Sr2CaAl3 in P4/mmm by OFR2 => calculated band gap 0.00 eV
MgIn₂Cl₄ in C2/m, monoclinic by PET-OMat-S (machine-learned potential) => highest zone-centre vibration of the computed cell 274.4 cm⁻¹
CsTlI₂ in R3m, rhombohedral by DFT (PBEsol) => volume 47.5 Å³ per atom
Na2CdPbS2Se2 in Fmm2 by DFT (PBEsol) => lowest optical phonon at the zone centre (negative if imaginary) 35.56 cm⁻¹
Rb2SrMgBi2 in P-4m2 by DFT (r2SCAN) => formation energy -0.72 eV per atom
PdNi₂Ga in P4/mmm, tetragonal, +0.8% biaxial strain parallel to (110) by PET-OMat-S (machine-learned potential) => lowest optical phonon at the zone centre (negative if imaginary) 110.2 cm⁻¹
SeTe₂ in P1, triclinic, +0.5% biaxial strain parallel to (001) by HSE06+D3 => calculated band gap 1.16 eV
tetradymite (Bi2Te2S) in R-3m by r²SCAN+rVV10 (remark: doubtful: it includes the strain energy of another functional's geometry) => formation energy -0.36 eV per atom
Pt₂RhCu₅ in I4/mmm, tetragonal by DFT-LDA => density of states within about 0.2 eV of the Fermi level 0.872 states/eV per atom
NaTe in P1̄, triclinic by r²SCANh => calculated band gap 1.47 eV
SrPdGa₃ in I4mm, tetragonal by DFT (PBEsol) (remark: without LO-TO splitting) => highest zone-center phonon frequency 202 cm⁻¹
InAl₃PAs₃ in Pmm2, orthorhombic, under uniaxial strain of -3% in the [010] direction by DFT (r2SCAN) => static dielectric constant 10.9